Computed values

Calculations on the reaction Mo(CH2CHCH2)Cp(CO)2* + O* → Mo(CH2CHCH)Cp(CO)2* + OH* on Mo(110) precovered with 9.1 O per nm² (1.75 nm² surface supercell) with harmonic transition-state theory on RPBE//rev-vdW-DF2 (remark: the layer rearranges into a higher form than its reference, and a lower one may exist; may be too fast, as any rise to the separated fragments isn't counted) yield a log10 of the forward rate constant in s⁻¹ at 200 °C, per site at unit coverages of -6.1, a log10 of the forward rate constant in s⁻¹ at 300 °C, per site at unit coverages of -2.8 and a log10 of the forward rate constant in s⁻¹ at 400 °C, per site at unit coverages of -0.5.
With harmonic transition-state theory on rev-vdW-DF2, we obtain for the formation of Al(CH3CH(CH2)CH3)F* and CH3CH(CH2)CH3* from Al(CH3CH(CH2)CH3)2F* on the Ni2Al3(10-11) slab terminated by Al atoms (remark: this method missed its lab check on barriers) a log10 of the forward rate coefficient in s⁻¹ at 200 °C of 6.6, a log10 of the forward rate coefficient in s⁻¹ at 300 °C of 7.6, a log10 of the forward rate coefficient in s⁻¹ at 400 °C of 8.3, a log10 of the backward rate constant in site⁻¹ s⁻¹ at 300 °C and unit coverages of 5.6 and a base-10 logarithm of the reactive sticking coefficient at 300 °C of 0.0.
With harmonic transition-state theory on r2SCAN+rVV10//rev-vdW-DF2, we obtain for the elementary step CH3CC* → CH2CC* + H* at the Si/Ti-terminated (0001) surface of Ti5Si3 (remark: the same calculation in rev-vdW-DF2 missed its lab check on barriers; run without spin, with rev-vdW-DF2's change with spin added; the program warned about an electronic state) a log10 of the forward rate coefficient in s⁻¹ at 200 °C of -2.0, a log10 of the forward rate coefficient in s⁻¹ at 300 °C of 0.5, a log10 of the forward rate coefficient in s⁻¹ at 400 °C of 2.3 and a log10 of the backward rate constant in site⁻¹ s⁻¹ at 300 °C and unit coverages of -1.8.
With harmonic transition-state theory on RPBE//rev-vdW-DF2, we obtain for Nb(CH3)3Cl2* → Nb(CH3)2Cl2* + CH3* on NbSi2(10-12) with Si termination and a N(CH3)2 precoverage of 3.3 per nm² (1.53 nm² surface supercell) (remark: the layer rearranges into a higher form than its reference, and a lower one may exist; the search may have missed a lower arrangement of the layer; may be too fast, as any rise to the separated fragments isn't counted; the reactant is unbound in this method, so this means little) a log10 of the forward rate coefficient in s⁻¹ at 200 °C of 11.0, a log10 of the forward rate coefficient in s⁻¹ at 300 °C of 11.4 and a log10 of the forward rate coefficient in s⁻¹ at 400 °C of 11.7.
Calculations on the reaction SiClF* → SiCl* + F* on Si-terminated ZrSi2(021) (axes c < a < b) with harmonic transition-state theory on RPBE//rev-vdW-DF2 yield a log10 of the forward rate coefficient in s⁻¹ at 200 °C of 5.6, a log10 of the forward rate coefficient in s⁻¹ at 300 °C of 6.9, a log10 of the forward rate coefficient in s⁻¹ at 400 °C of 7.7 and a log10 of the backward rate constant in site⁻¹ s⁻¹ at 300 °C and unit coverages of 4.4.
With harmonic transition-state theory on r2SCAN+rVV10//rev-vdW-DF2, we obtain for the reaction Rh(CH2CHCHCH2)(Cp)* → Rh(cyclo[CCHCHCHCH])(CH2CHCHCH2)* + H* on Rh(111) precovered with 7.6 CO per nm² (1.57 nm² cell) (remark: the same calculation in rev-vdW-DF2 missed its lab check on clean surfaces' barriers; an adsorbate's ring lies on the surface, and has nearly left its metal; the barrier may be too low, as DFT didn't follow the whole path; the slab's lower magnetic state isn't used; may be too fast, as any rise to the separated fragments isn't counted) a log10 of the forward rate coefficient in s⁻¹ at 200 °C of 4.9, a log10 of the forward rate coefficient in s⁻¹ at 300 °C of 6.4 and a log10 of the forward rate coefficient in s⁻¹ at 400 °C of 7.4.
With harmonic transition-state theory on optB88-vdW//rev-vdW-DF2, we obtain for the reaction Ru(CO)5* → Ru(CO)4* + CO* on Al-terminated RuAl(100) precovered with 14.9 Al per nm² (1.61 nm² cell) (remark: the same calculation in rev-vdW-DF2 missed its lab check on clean surfaces' barriers; an adsorbed state may be short-lived; the surface itself rearranges; the layer is metastable; may be too fast, as any rise to the separated fragments isn't counted; further bonds break past the saddle) a log10 of the forward rate coefficient in s⁻¹ at 200 °C of 11.2, a log10 of the forward rate coefficient in s⁻¹ at 300 °C of 11.4 and a log10 of the forward rate coefficient in s⁻¹ at 400 °C of 11.6.
Calculations on the reaction Ru(C6H6)(tmm)* → Ru(tmm)* + C6H6* on Ru(0001) precovered with 7.5 CO per nm² (1.59 nm² cell, tmm: trimethylenemethane) with harmonic transition-state theory on r2SCAN+rVV10//rev-vdW-DF2 (remark: the same calculation in rev-vdW-DF2 missed its lab check on clean surfaces' barriers; DFT didn't follow the whole path; may be too fast, as any rise to the separated fragments isn't counted) yield a log10 of the forward rate coefficient in s⁻¹ at 200 °C of 1.5, a log10 of the forward rate coefficient in s⁻¹ at 300 °C of 3.5 and a log10 of the forward rate coefficient in s⁻¹ at 400 °C of 4.9.
With harmonic transition-state theory on RPBE//rev-vdW-DF2, we obtain for the step IrCl3* + B* → IrCl2* + BCl* on Ir(111) with a preadsorbed B coverage of 21.3 nm⁻² (1.03 nm² surface supercell) (remark: the surface itself rearranges; it may split as it lands; the saddle has no imaginary mode on a rigid slab; the layer rearranges into a higher form than its reference, and a lower one may exist; the search may have missed a lower arrangement of the layer; the barrier may be too low, as DFT didn't follow the whole path; may be too fast, as any rise to the separated fragments isn't counted) a log10 of the forward rate constant in s⁻¹ at 200 °C, per site at unit coverages of 13.0, a log10 of the forward rate constant in s⁻¹ at 300 °C, per site at unit coverages of 13.1 and a log10 of the forward rate constant in s⁻¹ at 400 °C, per site at unit coverages of 13.1.
Calculations on the reaction SiH3N(CH3)2* → N(CH3)2* + SiH3* on Si-terminated IrSi(011) (axes b < a < c) precovered with 19.1 Ir per nm² (1.57 nm² surface supercell) with harmonic transition-state theory on r2SCAN+rVV10//rev-vdW-DF2 (remark: the same calculation in rev-vdW-DF2 missed its lab check on clean surfaces' barriers; it may split as it lands; only an estimate, as no saddle converged; may be too fast, as any rise to the separated fragments isn't counted; a reactant or product has no intact minimum; further bonds break past the saddle) yield a log10 of the forward rate coefficient in s⁻¹ at 200 °C of 12.8, a log10 of the forward rate coefficient in s⁻¹ at 300 °C of 12.7 and a log10 of the forward rate coefficient in s⁻¹ at 400 °C of 12.6.
With harmonic transition-state theory on optB88-vdW//rev-vdW-DF2, we obtain for the reaction Cu(hfac)(cod)* → Cu(CF3C(O)CC(CF3)O)(cod)* + H* on Al-terminated θ-CuAl2(001) precovered with 21.9 Cu per nm² (1.83 nm² cell, cod: 1,5-cyclooctadiene, hfac: hexafluoroacetylacetonate) (remark: the same calculation in rev-vdW-DF2 missed its lab check on clean surfaces' barriers; the surface itself rearranges; the layer rearranges into a lower form than its reference; an adsorbed state may be short-lived; it may split as it lands; the barrier may be far too high, as the path may not begin at the reactant's lowest pose; counts from the reactant's rearranged layer; the top may be too high, as its layer is in a higher form than the reactant's; the layer is metastable; may be too fast, as any rise to the separated fragments isn't counted) a log10 of the forward rate coefficient in s⁻¹ at 200 °C of -3.3, a log10 of the forward rate coefficient in s⁻¹ at 300 °C of -0.7 and a log10 of the forward rate coefficient in s⁻¹ at 400 °C of 1.2.
Calculations on the surface reaction CH3NC(CH3)NCH2* + O* ⟶ CH3NC(CH3)NCH* + OH* on the Cu(111) slab with harmonic transition-state theory on r2SCAN+rVV10//rev-vdW-DF2 (remark: the same calculation in rev-vdW-DF2 missed its lab check on barriers) yield a log10 of the forward rate constant in s⁻¹ at 200 °C, per site at unit coverages of 4.6, a log10 of the forward rate constant in s⁻¹ at 300 °C, per site at unit coverages of 6.1, a log10 of the forward rate constant in s⁻¹ at 400 °C, per site at unit coverages of 7.2 and a log10 of the backward rate constant in site⁻¹ s⁻¹ at 300 °C and unit coverages of 4.7.